Relaxed structures from a DFT study of these cases:
- cleavage on the (10-10) plane of Pd2Al3 (P-3m1); D513 structure
- the (10-10) surface of Pd2Al3 (P-3m1); D513 structure, cut between atomic planes 1.22 Å apart, with Al outermost on one side and Pd and Al on the other

They can include metastable forms, forms that only their symmetry keeps from distorting, and reference structures, such as a clean host or a free molecule. Many lattices were held, and may come from another functional. Learned potentials proposed many of the starting structures, and made any amorphous part.

A slab (15 Al and 10 Pd atoms), relaxed in r2SCAN with the first 5 atoms held:
25
Lattice="4.2141 0 0 0 5.1603 0 0 0 32" pbc="T T F"
Pd 0 0.811 14.766
Al 0 3.332 14.766
Al 2.107 0 15.982
Al 0 1.828 17.199
Pd 0 4.349 17.199
Pd 0 1.768 7.779
Al 2.107 3.15 8.326
Al 2.107 0.549 8.532
Pd 0 4.405 9.644
Al 0 1.908 10.164
Pd 2.107 0.864 11.132
Al 2.107 3.431 11.161
Al 0 5.139 12.286
Pd 2.107 4.359 13.532
Al 2.107 1.835 13.572
Pd 2.107 0.801 18.432
Al 2.107 3.325 18.393
Al 0 0.021 19.678
Al 2.107 1.729 20.803
Pd 2.107 4.296 20.832
Al 0 3.252 21.8
Pd 0 0.755 22.32
Al 2.107 4.612 23.433
Al 2.107 2.01 23.639
Pd 0 3.392 24.185

A slab (15 Al and 10 Pd atoms), relaxed in r2SCAN with the first 5 atoms held:
25
Lattice="4.2141 0 0 0 5.1603 0 0 0 32" pbc="T T F"
Al 2.107 0 14.766
Al 0 1.828 15.982
Pd 0 4.349 15.982
Pd 2.107 0.811 17.199
Al 2.107 3.332 17.199
Pd 0 0.955 6.567
Al 0 3.428 6.554
Al 0 1.82 8.834
Pd 0 4.371 8.765
Pd 2.107 0.852 9.922
Al 2.107 3.382 9.866
Al 0 0.024 11.151
Al 2.107 1.83 12.303
Pd 2.107 4.339 12.341
Pd 0 0.809 13.555
Al 0 3.327 13.557
Al 0 0.001 18.402
Al 2.107 1.799 19.649
Pd 2.107 4.336 19.64
Al 0 3.315 20.743
Pd 0 0.8 20.84
Al 2.107 5.009 22.122
Al 0 1.871 23.145
Pd 0 4.371 23.221
Al 0 5.033 25.457

A slab (15 Al and 10 Pd atoms), relaxed in r2SCAN with the first 5 atoms held:
25
Lattice="4.2141 0 0 0 5.1603 0 0 0 32" pbc="T T F"
Pd 0 0.811 14.766
Al 0 3.332 14.766
Al 2.107 0 15.982
Al 0 1.828 17.199
Pd 0 4.349 17.199
Al 0 3.426 7.534
Al 2.107 0.312 8.526
Pd 2.107 2.862 8.535
Al 0 1.828 9.925
Pd 0 4.408 9.886
Pd 2.107 0.829 11.118
Al 2.107 3.368 11.16
Al 0 0.002 12.336
Al 2.107 1.825 13.562
Pd 2.107 4.343 13.552
Pd 2.107 0.817 18.412
Al 2.107 3.335 18.402
Al 0 5.158 19.629
Al 2.107 1.792 20.804
Pd 2.107 4.331 20.846
Al 0 3.332 22.04
Pd 0 0.752 22.079
Pd 2.107 2.298 23.429
Al 2.107 4.848 23.438
Al 0 1.734 24.43

A slab (15 Al and 10 Pd atoms), relaxed in r2SCAN with the first 5 atoms held:
25
Lattice="4.2141 0 0 0 5.1603 0 0 0 32" pbc="T T F"
Al 2.108 0 14.766
Al 0.001 1.828 15.982
Pd 0.001 4.349 15.982
Pd 2.108 0.811 17.199
Al 2.108 3.332 17.199
Pd 2.108 1.005 7.259
Al 2.108 3.572 7.295
Al 0.001 1.844 8.463
Pd 0.001 4.379 8.588
Pd 2.108 0.835 9.952
Al 2.108 3.35 10.003
Al 0.001 0.058 11.065
Al 2.108 1.823 12.339
Pd 2.108 4.355 12.338
Al 0.001 3.338 13.548
Pd 0.001 0.813 13.554
Al 0.001 5.137 18.412
Al 2.108 1.802 19.609
Pd 2.108 4.332 19.645
Pd 0.001 0.781 20.815
Al 0.001 3.294 20.8
Al 2.108 0.295 22.239
Pd 0.001 4.242 23.16
Al 0.001 1.631 23.302
Al 2.108 3.082 23.57

A slab (15 Al and 10 Pd atoms), relaxed in r2SCAN with the first 5 atoms held:
25
Lattice="4.2141 0 0 0 5.1603 0 0 0 29.5" pbc="T T F"
Al 2.107 1.828 13.549
Pd 2.107 4.349 13.549
Pd 0 0.811 14.766
Al 0 3.332 14.766
Al 2.107 0 15.982
Pd 2.107 4.343 6.413
Al 2.107 1.84 6.545
Al 0 3.388 7.396
Pd 0 0.843 7.472
Al 2.107 5.124 8.716
Al 0 1.836 9.86
Pd 0 4.342 9.916
Pd 2.107 0.813 11.123
Al 2.107 3.32 11.122
Al 0 0.012 12.327
Al 0 1.823 17.196
Pd 0 4.343 17.209
Pd 2.107 0.806 18.402
Al 2.107 3.332 18.403
Al 0 0.013 19.659
Al 2.107 1.803 20.779
Pd 2.107 4.314 20.858
Al 0 3.264 21.954
Pd 0 0.74 22.129
Al 2.107 0.347 23.208

A slab (30 Al and 20 Pd atoms), relaxed in r2SCAN with the first 10 atoms held:
50
Lattice="0 5.1603 0 -8.4283 0 0 0 0 29.5" pbc="T T F"
Al -6.321 1.828 13.549
Al -2.107 1.828 13.549
Pd -6.321 4.349 13.549
Pd -2.107 4.349 13.549
Pd -4.214 0.811 14.766
Pd 0 0.811 14.766
Al -4.214 3.332 14.766
Al 0 3.332 14.766
Al -6.321 0 15.982
Al -2.107 0 15.982
Pd -6.321 4.353 6.414
Pd -2.107 4.353 6.414
Al -6.321 1.848 6.548
Al -2.107 1.848 6.548
Al -4.214 3.4 7.402
Al 0 3.4 7.402
Pd -4.214 0.852 7.483
Pd 0 0.852 7.483
Al -6.321 5.128 8.718
Al -2.107 5.128 8.718
Al -4.214 1.839 9.867
Al 0 1.839 9.867
Pd -4.214 4.344 9.922
Pd 0 4.344 9.922
Pd -6.321 0.812 11.125
Pd -2.107 0.812 11.125
Al -6.321 3.321 11.124
Al -2.107 3.321 11.124
Al -4.214 0.015 12.328
Al 0 0.015 12.328
Al -4.214 1.821 17.189
Al 0 1.821 17.189
Pd -4.214 4.343 17.214
Pd 0 4.343 17.214
Pd -6.321 0.801 18.403
Pd -2.107 0.801 18.403
Al -6.321 3.328 18.407
Al -2.107 3.328 18.407
Al -4.214 0.001 19.656
Al 0 0.001 19.656
Al -6.321 1.797 20.778
Al -2.107 1.797 20.778
Pd -6.321 4.31 20.859
Pd -2.107 4.31 20.859
Al -4.214 3.257 21.944
Al 0 3.257 21.944
Pd -4.214 0.735 22.121
Pd 0 0.735 22.121
Al -6.321 0.347 23.205
Al -2.107 0.347 23.205

A slab (30 Al and 20 Pd atoms), relaxed in r2SCAN with the first 10 atoms held:
50
Lattice="0 5.1603 0 -8.4283 0 0 0 0 29.5" pbc="T T F"
Al -6.322 1.828 13.549
Al -2.108 1.828 13.549
Pd -6.322 4.349 13.549
Pd -2.108 4.349 13.549
Pd -4.215 0.811 14.766
Pd -0.001 0.811 14.766
Al -4.215 3.332 14.766
Al -0.001 3.332 14.766
Al -6.322 0 15.982
Al -2.108 0 15.982
Pd -6.322 4.334 6.407
Pd -2.108 4.332 6.411
Al -6.322 1.826 6.541
Al -2.108 1.825 6.544
Al -4.216 3.383 7.398
Al 0.001 3.383 7.398
Pd -4.214 0.836 7.483
Pd -0.001 0.836 7.483
Al -6.322 5.114 8.71
Al -2.108 5.111 8.712
Al -4.215 1.827 9.859
Al 0 1.827 9.859
Pd -4.215 4.33 9.924
Pd 0 4.33 9.924
Pd -6.322 0.805 11.128
Pd -2.108 0.809 11.124
Al -6.322 3.314 11.124
Al -2.108 3.315 11.125
Al -4.214 0 12.33
Al -0.002 0 12.33
Al -4.193 1.83 17.178
Al -0.022 1.83 17.178
Pd -4.199 4.347 17.209
Pd -0.016 4.347 17.209
Al -6.322 3.32 18.323
Pd -6.322 0.809 18.362
Pd -2.108 0.809 18.43
Al -2.108 3.317 18.524
Al -4.178 0.028 19.663
Al -0.037 0.028 19.663
Al -6.322 1.802 20.675
Pd -6.322 4.312 20.674
Pd -2.108 4.309 20.932
Al -2.108 1.742 21.038
Al -8.41 3.324 21.963
Al -4.234 3.324 21.963
Pd -8.266 0.804 22.067
Pd -4.378 0.804 22.067
Al -6.322 4.612 23.315
Al -6.322 2.024 23.41

A slab (30 Al and 20 Pd atoms), relaxed in r2SCAN with the first 10 atoms held:
50
Lattice="4.2141 -5.1603 0 4.2141 5.1603 0 0 0 29.5" pbc="T T F"
Pd 2.107 -0.811 13.549
Pd 6.321 -0.811 13.549
Al 2.107 1.828 13.549
Al 6.321 1.828 13.549
Pd 4.214 -4.349 14.766
Al 4.214 -1.828 14.766
Pd 4.214 0.811 14.766
Al 4.214 3.332 14.766
Al 2.107 0 15.982
Al 6.321 0 15.982
Pd 2.107 -0.815 6.414
Pd 6.321 -0.815 6.414
Al 2.107 1.835 6.533
Al 6.321 1.835 6.533
Al 4.214 -1.77 7.403
Al 4.214 3.39 7.403
Pd 4.214 -4.318 7.476
Pd 4.214 0.842 7.476
Al 2.107 -0.038 8.729
Al 6.321 -0.038 8.729
Al 4.214 -3.332 9.873
Pd 4.214 -0.83 9.918
Al 4.214 1.828 9.873
Pd 4.214 4.33 9.918
Al 2.107 -1.844 11.129
Al 6.321 -1.844 11.129
Pd 2.107 0.806 11.129
Pd 6.321 0.806 11.129
Al 4.214 -0.003 12.329
Al 4.214 5.158 12.329
Al 4.214 -3.335 17.2
Pd 4.214 -0.816 17.216
Al 4.214 1.825 17.2
Pd 4.214 4.344 17.216
Al 2.107 -1.835 18.404
Al 6.321 -1.835 18.404
Pd 2.107 0.804 18.404
Pd 6.321 0.804 18.404
Al 4.214 -0.005 19.651
Al 4.214 5.156 19.651
Pd 2.107 -0.855 20.85
Pd 6.321 -0.855 20.85
Al 2.107 1.794 20.784
Al 6.321 1.794 20.784
Al 4.214 -1.907 21.942
Al 4.214 3.254 21.942
Pd 4.214 -4.431 22.121
Pd 4.214 0.729 22.121
Al 2.107 0.323 23.197
Al 6.321 0.323 23.197

A slab (30 Al and 20 Pd atoms), relaxed in r2SCAN with the first 10 atoms held:
50
Lattice="4.2141 -5.1603 0 4.2141 5.1603 0 0 0 29.5" pbc="T T F"
Pd 2.106 -0.811 13.549
Pd 6.321 -0.811 13.549
Al 2.106 1.828 13.549
Al 6.321 1.828 13.549
Pd 4.214 -4.349 14.766
Al 4.214 -1.828 14.766
Pd 4.214 0.811 14.766
Al 4.214 3.332 14.766
Al 2.106 0 15.982
Al 6.321 0 15.982
Pd 2.106 -0.815 6.406
Pd 6.321 -0.815 6.405
Al 2.106 1.833 6.522
Al 6.321 1.834 6.523
Al 4.214 -1.771 7.393
Al 4.213 3.389 7.393
Pd 4.214 -4.32 7.462
Pd 4.213 0.841 7.462
Al 2.106 -0.034 8.718
Al 6.321 -0.035 8.718
Al 4.213 -3.332 9.859
Pd 4.213 -0.827 9.91
Al 4.214 1.828 9.859
Pd 4.214 4.333 9.91
Al 2.106 -1.843 11.12
Al 6.321 -1.843 11.122
Pd 2.106 0.808 11.125
Pd 6.321 0.808 11.124
Al -0.001 0 12.328
Al 4.214 0 12.328
Al 4.244 -3.336 17.193
Pd 4.212 -0.813 17.208
Al 4.183 1.824 17.193
Pd 4.215 4.348 17.208
Al 2.106 -1.835 18.32
Pd 2.106 0.821 18.447
Pd 6.321 0.784 18.387
Al 6.321 -1.841 18.479
Al 4.233 0.013 19.661
Al 8.408 0.013 19.661
Pd 2.106 -0.842 20.736
Al 6.321 1.782 20.672
Pd 6.321 -0.858 20.897
Al 2.106 1.788 20.992
Al 4.23 -1.815 22.042
Al 4.197 3.345 22.042
Pd 4.168 -4.35 22.11
Pd 4.259 0.81 22.11
Al 2.106 -0.255 23.187
Al 6.321 2.071 23.274
